Calculated properties

AlGaN2 in P3m1 / DFT-PBEsol / average volume per atom 10.9 Å3/atom